Simulation summary

Task: estimate the PET-MAD-S 1.6 (machine-learned potential) result for Hf₃TiO₈ (space group I-42m, tetragonal) (-2.4% [110] uniaxial strain).
Answer: strain-induced change in total energy 1.258 meV/atom and uniaxial normal stress (compression negative) -1.659 GPa

Task: estimate the SevenNet-l3i5 (machine-learned potential) result for TaNb₂WRu₂ (space group P4mm, tetragonal) ((110) in-plane biaxial strain of -0.75%).
Answer: V/N 16.4 A^3/atom

Task: estimate the PBEsol result for MgZr3 (space group Pm-3m).
Answer: elastic stiffness constant C44 55.70 GPa, Poisson's ratio (Voigt–Reuss–Hill average) 0.281, longitudinal sound velocity vl (polycrystalline) 5.009 km/s, polycrystalline transverse sound velocity 2.767 km/s and Debye characteristic temperature from elastic data 329.6 K

Q: What does r2SCAN give for Ru₂GeSi (space group P4/mmm, tetragonal) (remark: doubtful)?
A: The avg. Fermi velocity vF is 8.200 10⁵ m/s.

Task: estimate the PW91 result for VSi₃ (space group Pm-3n, cubic).
Answer: V/N 13.7 A^3/atom

Task: estimate the r2SCAN result for SnGeSi6 (space group P-42m) (remark: without LO-TO splitting).
Answer: top zone-centre optical mode 474 cm^-1

Q: What does TPSS give for Ti₂SiGe (space group Pmmm, orthorhombic) ((001)-plane biaxial strain: -1.5%, cell clamped out of plane)?
A: The N(E) within ~0.2 eV of EF is 0.567 states/eV per atom.

Task: estimate the optB88-vdW result for W₇Mo (space group C2/m, monoclinic).
Answer: calculated bandgap energy 0.00 eV